formula & symmetry & system & theory & remark & formation energy [eV] \\
\hline
ZrIn3 & I4/mmm & neutral H in an interstitial position (H_i), supercell size: 36 atoms, chemical potential limit: In-rich & r²SCAN & - & 0.36 \\
Mg4Bi3 & I-43d & neutral antisite Mg on the Bi sublattice (Mg_Bi), supercell size: 28 atoms, chemical potential limit: Bi-rich & PET-MAD-S 1.6 (machine-learned potential) & - & 1.97 \\
InGa3Al2As6 & Pm & neutral vacancy on the Al sublattice (V_Al) (site 1 of 2), 48-atom supercell, elemental reference states & LDA & doubtful: it includes the strain energy of another functional's geometry & 3.98 \\
NbRuNiAl & I-4m2 & neutral vacancy on the Al sublattice (V_Al), 32-atom supercell, elemental reference states & PBEsol & - & 2.77 \\
Y3Si2 & P4/mbm & neutral vacancy on the Y sublattice (V_Y) (6-fold site), supercell size: 30 atoms, chemical potential limit: Y-rich & MACE-MPA-0 (machine-learned potential) & - & 2.87 \\
HfNb2B4 & Immm & neutral antisite Hf on the Nb sublattice (Hf_Nb), 35-atom supercell, elemental reference states & PBEsol & - & -0.03 \\
SnPt3Se8 & C2/m & neutral F in an interstitial position (F_i), 24-atom supercell, elemental reference states & r2SCAN+SOC & doubtful: it includes the strain energy of another functional's geometry & -1.06 \\
CaPt2 & P63/mmc & neutral B in an interstitial position (B_i), supercell size: 36 atoms, chemical potential limit: Pt-rich & r2SCAN+SOC & doubtful: it includes the strain energy of another functional's geometry & 0.89 \\